DFT results

Calculations on the reaction SiI3N(C(CH3)(NCH3))(CH3)* → SiI2N(C(CH3)(NCH3))(CH3)* + I* on Co/Si-terminated CoSi2(110) with rev-vdW-DF2 (remark: not checked against measurements; a lower, chelated state may have been missed) yield a reaction energy relative to isolated adsorbed species, without coadsorbate interactions of -2.24 eV. With r²SCAN on HSE06 geometries, we obtain for a Fe–As defect pair (Fe_Ga–As_N) in gallium mononitride (charge 0, spin 5/2, about C3v symmetry, nucleus: Ga with 4 N at 1.94 to 1.96 Å, 3.22 Å from the atom with the most spin, mean of 6 alike) (remark: the isotropic part lacks core polarization; in a test radical the isotropic part was over 25% off the all-electron value) a Fermi contact term for ⁶⁹Ga of 8.93 MHz and an anisotropic part (A∥ − a_iso)/2 of the ⁶⁹Ga hyperfine interaction of 1.01 MHz. Calculations on wet-chemical Si-H bond oxidation by aqueous H2O2 in a Si(SiH3)3-H cluster representing silicon (2 extra explicit H2O, [etchant] = 1 M, multistep oxidation pathway) with ωB97M-V/C-PCM//B3LYP-D4 (remark: this method missed its lab check) yield an effective activation Gibbs energy at 25 °C (maximum rise above the lowest preceding minimum, reactants included) of 145.4 kJ mol⁻¹ and a log₁₀(k_TST/s⁻¹) per bond (25 °C, [etchant] = 1 M) of -12.7. Calculations on Ru_i diffusion in zirconium(IV) silicate [I41/amd, no. 141] (path: the lowest for long-range travel, charge +1) with r2SCAN meta-GGA (remark: a change of spin could lower the barrier; a rival form or path lies close; not checked against measurements) yield a migration volume (positive if pressure raises the barrier) of 2.4 Å^3.